Computed values

NaAlI4 (space group F222, #22) by GGA-PBE => ρ_calc 1.70 g/cm^3, energy relative to competing phases 18 meV per atom, E_coh 2.52 eV per atom